{"formula": "In8CoLi2", "sg": "No. 123", "xc": "r²SCAN", "root mean square Fermi velocity [10⁵ m/s]": 7.19, "ωp,a [eV]": 5.08, "unscreened plasma frequency along b [eV]": 5.08, "unscreened plasma frequency along c [eV]": 3.67}
{"formula": "AlMoZr", "sg": "No. 38", "xc": "r²SCAN", "plasma frequency anisotropy ωp,mid/ωp,max along the principal axes": 0.99, "total solar absorptance of a smooth, flat surface [%]": 38, "daylight transmittance at a film thickness of 10 nm [%]": 19, "localised surface plasmon Q factor (−ε1/ε2) for 633 nm light": 0.14, "reflectivity at 633 nm [%]": 61, "polarization contrast in reflectance at 633 nm [points]": 3}